rhombohedral Sb$_2$S$_2$Te (R3m, no. 160) | vdW-DF3-opt2 | hole mass (harmonic mean over directions) 0.228 m_e
orthorhombic La$_2$OS$_2$ (Ibam, no. 72), selenium replacing oxygen, 1 in 6 | DFT (LDA) | calculated widest gap near the Fermi level 0.818 eV | calculated gap between filled and empty levels 0.818 eV